First-principles data

compound & system & theory & remark & result \\
\hline
amorphous SiO2 with 4.1 OH per nm² & band of the rock of CH3 bonded to N (mixed with the rock of CH3 bonded to C; rock of CH2 bonded to C and N; the higher in wavenumber of 2 such; one mode per cell) at the reacting site after the step (O)2Hf(NEtMe)2* + H2O → (O)2Hf(NEtMe)(OH)* + HNEtMe (earlier: Hf(NEtMe)4 binds at O-H and loses NEtMe as HNEtMe, then the grafted group loses NEtMe as HNEtMe to another O-H), 1.5 nm² cell & PBEsol & not checked against measurements; one small patch, and a learned potential made the glass; the product may have lower forms & absolute IR intensity A per cell (E-field perpendicular to the surface) 0.1 km/mol \\
clean m-HfO2(-111) & F atom (in F3S; bonded to S) of reacted SF4 (split into F3S (on Hf and O) and F (on Hf)), surface coverage 0.76 nm⁻² & HSE06 ΔSCF on r2SCAN+rVV10 geometries & its lab check passed, but had no case like this; other products may be lower & F 1s core-level binding energy (CLBE, from the surface's pre-adsorption vacuum level, aligned to one measured peak) 692.78 eV \\